Computed values

compound, case, theory, remark, result
amorphous InGaZnO4 of low density (5.24 g/cm³), "In atom (bonded to 5 O; 2.53 Å from the defect) at an O vacancy holding one H (charge -1; as H on metal; the missing O was bonded to 2 In and 1 Ga; nearest metals In at 1.6 Å, In at 2.0 Å, In at 2.9 Å, In at 3.5 Å and Ga at 3.5 Å)", r2SCAN, "such values missed their lab check, which had only other elements; a learned potential made the glass; metals trap two of the electrons, and in HSE06 such forms are almost never as stable as charge +1", C_Q (e²qQ/h) of ¹¹⁵In -151 MHz; ηQ 0.57
Y/Al co-doped SrTiO₃ perovskite (6 Y replacing Sr and 6 Al replacing Ti per 8 f.u.), "one quasi-random cell, stress-free, space group Pm, pseudocubic axes a ≤ b ≤ c, single domain at 0 K and fixed strain", LDA, not checked against measurements; omits the quantum motion that keeps real SrTiO3 non-polar, differential permittivity along a averaged over fields from −1 to +1 MV/cm 24.5; electric-field-induced polarisation in the a direction at 1 MV/cm 2.09 μC/cm²; a-axis stored energy density U at 1 MV/cm 1.04 J/cm³